{"formula": "amorphous As11Sb10Se79", "xc": "r²SCAN+rVV10", "mean coordination number": 2.211, "formation energy [eV/atom]": -0.017}
{"formula": "amorphous Sb27Te35Se38", "xc": "r²SCAN+rVV10", "mean coordination number": 2.425}
{"formula": "amorphous Sb21Ge8Si6Se65", "xc": "a learned potential", "mean coordination number": 2.542}